{"formula": "α-cristobalite SiO2(101) with 4.9 single silanols per nm²", "case": "surface O atom (bonded to H and Si, and to Hf of the adsorbate; 0.2 Å below the adsorbate-free surface's top heavy atom) beside the adsorbed product of the step B-O-H* + Hf(NMe2)4 → B-O-Hf(NMe2)3* + HNMe2 (earlier: BCl3 binds at O-H and loses Cl as HCl, then H2O replaces the grafted group's Cl with OH, releasing HCl (twice)), coverage 0.61 per nm²", "xc": "r2SCAN+rVV10", "remark": "the product may have lower forms", "oxygen–hydrogen bond length [Å]": 0.97, "oxygen–silicon bond length [Å]": 1.65, "distance from surface O to the bonded Hf atom of the adsorbate [Å]": 2.52}
{"formula": "Si2* on Si-terminated C54-TiSi2(111)", "xc": "rev-vdW-DF2", "remark": "this method missed its lab check", "reaction energy of formation from gaseous SiH4 and gaseous H2 [eV]": -0.35}
{"formula": "AsGa", "case": "copper substitutional on gallium, most stable configuration of each charge state", "xc": "HSE06", "charge-state -1 relaxation volume, Fermi level pinned to the valence band edge [Å³]": -4.6, "defect relaxation volume in charge state -1 at EF = E_CBM [Å³]": -23.4, "lower bound over defect orientations of the formation energy change per unit tensile biaxial strain in the (001) plane, charge -1, Fermi level at VBM [meV/%]": -35, "(dE_f/dε_∥)_max over orientations, (001) biaxial strain, tension positive, q = -1, EF = E_VBM [meV/%]": 53, "minimum ∂E_form/∂ε over orientations, uniaxial tension along [110] with lateral relaxation, charge state -1, Fermi level at Ev [meV/%]": -17, "max. dE_f/dε over orientations (uniaxial stress ∥ [110], tensile ε > 0, q = -1, EF = E_VBM) [meV/%]": 26}
{"formula": "α2-AlTi3", "xc": "rev-vdW-DF2", "heat of formation [eV per atom]": -0.28, "measured": "formation enthalpy -100.4 kJ/mol (300 K)"}
{"formula": "Ru(CO) adsorbed on Al-terminated RuAl(100)", "xc": "r2SCAN+rVV10//rev-vdW-DF2", "remark": "the same calculation in rev-vdW-DF2 missed its lab check", "ΔE_form (ref. Ru(s), CH4(g), H2O(g), H2(g)) [eV]": 2.55}
{"formula": "bond scission of adsorbed CH3CHC(O)CHCHC that gives CH2CHC(O)CHCHC* and H* on rhodium (211)", "xc": "RPBE//rev-vdW-DF2", "remark": "not checked against measurements", "reaction energy E_rxn, non-interacting separate adsorbates [eV]": -0.13}
{"formula": "substitutional Zn on the Ti site in amorphous TiN", "case": "averaged over sites", "xc": "r2SCAN", "remark": "not checked against measurements; a learned potential made the glass", "substitutional defect formation energy (bulk Zn and bulk Ti reservoirs) [eV]": 3.09}
{"formula": "HNMe2 adsorbed on hydroxylated anatase TiO2(001), with 4.7 terminal OH per nm²", "case": "not dissociated, surface concentration 0.78E14 cm-2", "xc": "HSE06-D3//r2SCAN+rVV10", "remark": "not checked against measurements; the real surface's reconstruction is left out; at best metastable, as a reacted form is lower in r2SCAN+rVV10", "adsorption energy, negative when adsorption is favourable [eV]": -1.17}
{"formula": "outward diffusion of B at the Al-terminated Al3Ta(110) surface", "case": "1.4 B atoms/nm², from its most stable site up to 2.15 Å deep to that on the surface", "xc": "r2SCAN+rVV10 + harmonic transition-state theory on rescaled rev-vdW-DF2 geometries and vibrations", "remark": "not checked against measurements; a lower route may have been missed; the saddle leads to a state with a displaced host atom", "base-10 logarithm of the rate constant in s⁻¹ at 200 °C": -0.5, "base-10 logarithm of the rate constant in s⁻¹ at 300 °C": 1.9, "base-10 logarithm of the rate constant in s⁻¹ at 400 °C": 3.6}
{"formula": "β-Si3N4", "sg": "P63/m", "case": "Si on N's site, in its lowest form at each charge", "xc": "DD-r2SCAN", "remark": "the supercell may bias an open shell's anisotropy; not checked against measurements", "biaxial strain coefficient of the formation energy ((001) plane, tensile strain positive) in charge state +2, Fermi energy at the valence-band maximum [meV/%]": -654, "minimum ∂E_form/∂ε over orientations, uniaxial tension along [100] with lateral relaxation, charge state +2, Fermi level at Ev [meV/%]": -241, "max. dE_f/dε over orientations (uniaxial stress ∥ [100], tensile ε > 0, q = +2, EF = E_VBM) [meV/%]": -150}
{"formula": "free pair of neutral antimony and tungsten atoms", "case": "lowest-energy state found, zero impact parameter, as a function of c.m. collision energy", "xc": "scalar-relativistic LDA", "remark": "not checked against measurements", "minimum interatomic separation R_min in a collision at 300 eV [Å]": 0.989, "minimum interatomic separation R_min in a collision at 1000 eV [Å]": 0.743, "minimum interatomic separation R_min in a collision at 3000 eV [Å]": 0.548}
{"formula": "amorphous Al2O3 with 7.2 F atoms/nm²", "case": "surface F atom (bonded to 2 Al; level with the surface's top heavy atom; one of 2 alike)", "xc": "r2SCAN ΔSCF on r2SCAN+rVV10 geometries", "remark": "its lab check passed, but had no case like this; one small patch, and a learned potential made the glass; the surface is metastable, as it has a lower form", "fluorine 1s ionisation energy referred to the vacuum level and calibrated against one measured line [eV]": 692.31}
{"formula": "wurtzite AlN", "sg": "P63mc", "case": "Sc on Al's site next to interstitial H, charge -1, Cs symmetry, local vibrational mode: the 2nd highest of 3", "xc": "r2SCAN", "proportion of the vibrational mode's kinetic energy localised on the hydrogen of the defect": 0.97, "polar angle θ of the displacement relative to c (defect H) [°]": 90}
{"formula": "wurtzite AlN with 8.33% Gd on the cation sublattice", "case": "(0001) film, -2% epitaxial strain, one Al44Gd4N48 SQS supercell", "xc": "LDA", "remark": "the same calculation in r2SCAN+rVV10 missed its lab check", "thickness-mode electromechanical coupling coefficient kt² [%]": 5.2}
{"formula": "CH3CH(CH3)NCCH2 on Ni/Si-terminated NiSi(111)", "xc": "detailed balance with unit sticking on RPBE//rev-vdW-DF2", "remark": "the same calculation in rev-vdW-DF2 missed its lab check on binding energies", "log10 of the thermal desorption rate constant k_des in s⁻¹ at 200 °C": 6.7, "log10 of the thermal desorption rate constant k_des in s⁻¹ at 300 °C": 8.9, "log10 of the thermal desorption rate constant k_des in s⁻¹ at 400 °C": 10.5}
{"formula": "amorphous Hf2Si2O5N2", "case": "reaction Hf-O + H2O → Hf-OH + H-O of one molecule with one Hf-O bond, at one 2.21 Å bond picked for a low transition state, with the attacked Hf bonded to 6 O, and the leaving O to 3 Hf at angles of 99° and 137° to the bond", "xc": "r2SCAN+rVV10", "remark": "a learned potential made the glass; other bonds change too; the attacked bond doesn't fully break", "zero-point correction to ETS, with the free gas and the empty glass as reference [eV]": -0.01, "ZPE-corrected minus uncorrected reaction energy (both measured from the free gas and the empty glass) [eV]": 0.11}
{"formula": "unsupported (011) nanosheet comprising 12 cationic layers of antipolar Pbca-ZrO2", "case": "indices based on a 10.1 × 5.3 × 5.1 Å unit cell, bare surfaces", "xc": "r2SCAN+rVV10", "remark": "not checked against measurements", "effective coordination number in cation layer 1 from the surface, averaged over both faces": 4.7, "effective coordination number in cation layer 2 from the surface, averaged over both faces": 6.3, "effective coordination number in cation layer 3 from the surface, averaged over both faces": 6.8, "effective coordination number in cation layer 4 from the surface, averaged over both faces": 6.8, "effective coordination number in cation layer 5 from the surface, averaged over both faces": 6.8, "effective coordination number in cation layer 6 from the surface, averaged over both faces": 6.8}
{"formula": "otherwise H-passivated Si(001)-(2×1) surface", "case": "band of the Si-H stretch of SiH2 bonded to two Si (the lower in wavenumber of 2 such; one mode per cell) at the reacting site before the step Cl* + H* → HCl(g) (with one atom from each of two neighbouring top atoms that aren't dimerised (SiH-Cl and SiH-H); each site atom also has an outer H), 2.4 nm² surface cell", "xc": "PBEsol", "remark": "not checked against measurements; rough, from few k-points", "infrared intensity per cell, sum of the two in-plane polarizations [km/mol]": 150}
{"formula": "InGaZnO4 with an amorphous structure", "case": "O atom (bonded to 1 In, 1 Ga and 1 Zn; 3.72 Å from the defect) at interstitial H (charge -1; as H on metal; nearest metals Zn at 1.6 Å, Ga at 1.7 Å, Zn at 3.0 Å, Zn at 3.2 Å and Ga at 3.3 Å)", "xc": "HSE06 on r2SCAN geometries", "remark": "such values missed their lab check; a learned potential made the glass; usually not the lowest form at this charge", "¹⁷O quadrupolar coupling constant C_Q [MHz]": 5.31}
{"formula": "Si2ON2", "sg": "Cmc21", "case": "Ag on Si's site, in the growth that favours it most, with chemical potentials relative to the elements of 0 eV for Ag and -1.69 eV for Si", "xc": "r2SCAN with HSE06 band edges", "remark": "not converged with the cell's size; an unsure finite-size correction; not checked against measurements", "defect formation energy ΔHD,q (q = -3, EF = EV) [eV]": 18.57, "defect formation energy ΔHD,q (q = -4, EF = EV) [eV]": 25.29, "defect formation energy ΔHD,q (q = -5, EF = EV) [eV]": 31.95}
{"formula": "O vacancy close to the GaN(0001)/Al2O3 interface", "case": "Ga-face (0001) GaN/a-Al2O3 interface 1, site 3.6 Å into the Al2O3, bonded to 3 Al", "xc": "TASK", "remark": "one site in one model; a metastable level in HSE06; a lower structure may be missing; the same calculation in HSE06 missed its lab check", "Et − Ev (+2/+1), GaN [eV]": 2.37}
{"formula": "O-atom loss on electron ionization of gaseous ReO2(NH2) (products: ReO(NH2)⁺ + O + 2 e⁻)", "xc": "CCSD(T)//ωB97X-D3(BJ)", "remark": "not checked against measurements; some of this molecule's thresholds have a large triples correction", "thermochemical threshold Eth(0 K) [eV]": 15.22}
{"formula": "TS2 of aqueous Si-N scission by OH⁻ (silicon nitride modeled as the cluster Si(NH2)2(OH)-NHSiH3)", "case": "no further explicit waters, etchant at 1 mol/L, associative path; at this point: Si-N breaks and H transfer", "xc": "B3LYP-D4/C-PCM", "interatomic distance r(Si-N) for the bond to the departing group [Å]": 2.545, "absolute value of the imaginary frequency [cm^-1]": 195}
{"formula": "bare TiSi2(001) (C54 phase) vs OH-terminated amorphous SiO2 (4.1 groups/nm²)", "case": "initial uptake of tricarbonyl(trimethylenemethane)ruthenium after the inhibitor trimethoxy(propyl)silane (100 Pa; a layer with a one-molecule gap in each cell wherever it stays), P_prec = 10 Pa", "xc": "transition-state theory on optB88-vdW//r2SCAN+rVV10 (no better than guessing on published processes)", "remark": "r2SCAN+rVV10 missed its lab check on sticking probabilities; first steps on ideal surfaces, not a film's selectivity; one patch of a glass that a learned potential made; the limits are for a further step that takes 1 s or no time; the reference surface relaxed to a lower form; the slab has a lower form; this approach missed its lab check on selectivity; uptake on TiSi2(001) is rough", "lower limit of lg(r_TiSi2(001)/r_SiO2) at 250 °C": 9.5, "lower limit of lg(r_TiSi2(001)/r_SiO2) at 350 °C": 8.8, "upper bound on log10(r_TiSi2(001)/r_SiO2) at 250 °C": 13.6, "upper bound on log10(r_TiSi2(001)/r_SiO2) at 350 °C": 12.3}
{"formula": "AlN, layered hexagonal, buckling suppressed by constraint, Sc dopant on 33.3% of cation sites", "case": "lattice-matched in plane to wurtzite (0001), biaxially strained by -1%, one SQS supercell (Al32Sc16N48)", "xc": "r2SCAN+rVV10", "volume per cation site [Å³]": 20.45, "lattice constant ratio (c/a)": 1.403, "σ∥ (mean in-plane stress, tensile positive) [GPa]": -32.4}
{"formula": "CuClBr⁻(g) → CuBr(g) + Cl⁻(g)", "xc": "ωB97M-V//ωB97X-D3(BJ)", "remark": "not checked against measurements; the double hybrid and the other functionals disagree", "D(0 K) [eV]": 3.13}
{"formula": "interface model 2 of SiO2 on Si(001)", "case": "Si dangling bond (backed by three Si, a centre of the Pb family) near the interface, 1.1 Å into the Si from interface 1, total charge 0, reaction: Si• + H2 → Si-H + H", "xc": "HSE06", "remark": "one path at one site in one model; the released atom ends up bonded, not free; this method missed its lab check", "forward activation energy [eV]": 0.91}
{"formula": "adatom of S on free-standing monolayer MoS2 (2H) under 2% biaxial compression", "xc": "r2SCAN+rVV10", "charge state with the lowest formation energy at midgap EF [e]": 0.00}
{"formula": "amorphous In-Ga-Zn oxide (In:Ga:Zn = 3:1:1)", "case": "mean spectrum of 8 random O atoms, defect-free, quenched sample 3, 1 eV broadening, energy scale calibrated to ZnO's measured peak", "xc": "LAK with a full core hole on r2SCAN geometries", "remark": "such values missed their lab check; a learned potential made the glass", "X-ray absorption onset E_onset at the O K edge (0.25 Mb criterion) [eV]": 531.84, "normalized first moment of the O K-edge XAS spectrum over 528–548 eV [eV]": 538.46, "1st peak energy in O K-XANES (of 2 peaks) [eV]": 533.6, "O K-edge absorption peak energy (2nd of 2 peaks) [eV]": 538.5}
{"formula": "gas-phase reaction Ta(CH2Ph)Cl4 → TaCl4 + CH2Ph", "xc": "r2SCAN-D4//PBE0-D3(BJ)", "bond strength as the dissociation enthalpy at T = 298 K [kJ mol⁻¹]": 174.9}
{"formula": "bare Cu(111) slab", "case": "N atom (bonded to 2 H and C, and to Cu of the surface) of intact adsorbed MeNH2, adsorbate coverage of 1.14 per nm²", "xc": "r2SCAN ΔSCF on r2SCAN+rVV10 geometries", "remark": "not checked against measurements", "core-level N 1s binding-energy shift (relative to N bonded to 2 H and C in gaseous MeNH2, after adding the adsorbate-free surface's work function) [eV]": -0.37, "initial-state part of the N 1s shift (relative to N bonded to 2 H and C in gaseous MeNH2, after adding the adsorbate-free surface's work function) [eV]": 2.76, "final-state (screening) part of the N 1s shift (relative to N bonded to 2 H and C in gaseous MeNH2, after adding the adsorbate-free surface's work function) [eV]": -3.13}
{"formula": "gaseous Mo(PMe3)2", "case": "name: bis(trimethylphosphine)molybdenum", "xc": "binary-encounter-Bethe (BEB) theory on Hartree-Fock orbitals with an ωB97M-V threshold", "remark": "not checked against measurements; Hartree-Fock's electronic state may differ from DFT's", "total electron-impact ionization cross section Q_ion(50 eV) [Å²]": 31.8, "total electron-impact ionization cross section Q_ion(70 eV) [Å²]": 32.3, "total electron-impact ionization cross section Q_ion(100 eV) [Å²]": 30.6, "total electron-impact ionization cross section Q_ion(200 eV) [Å²]": 23.4, "total electron-impact ionization cross section Q_ion(500 eV) [Å²]": 13.4, "total electron-impact ionization cross section Q_ion(1000 eV) [Å²]": 8.02}